First-principles data

Q: What does GGA-PBEsol give for rhombohedral Al2YLaO6 in R32?
A: The CBM effective mass is 1.29 m₀.

Task: estimate the SCAN result for rhombohedral Ti2Si3C5 in R3m (remark: doubtful).
Answer: CBM effective mass 0.97 m₀